Calculated properties

formula, space group, method, electronic band gap at the PBE0 level [eV]
Li2ZnBe3B2O8, P-4, PBE0, 7.95